Computed values

[rev-vdW-DF2] (110)-oriented TaWCr2 surface (space group Fm-3m), slab thickness = 8.6 Å: work function = 4.9 eV
[TM] (110)-oriented HfPd2Au surface (space group P4/mmm), slab thickness = 12.1 Å: work function = 4.6 eV
[rev-vdW-DF2] MgSc3Ir2 (space group P4/mmm), (110) surface, 4.4 Å film: work function = 3.7 eV
[GGA-PBEsol] SrCaSb (space group I4/mmm), (100) surface, 12.1 Å film: work function = 2.9 eV
[GGA-PBEsol] Sr2TcO4, (001) film, about 13 Å thick, with Pb for the outermost Sr: work function = 2.7 eV
[optB88-vdW] Sc5RhAg4 (space group P4/mmm), (101) surface, 6.5 Å film: work function = 3.5 eV
[r2SCAN meta-GGA] Ti2Ru4PtAl3 (space group R3m), (11-20) surface, 8.5 Å film: work function = 4.7 eV
[r2SCAN+D3(BJ)-ATM] (10-11)-oriented Ag4Sn2Se5 surface (space group R-3m), slab thickness = 3.6 Å: work function = 5.5 eV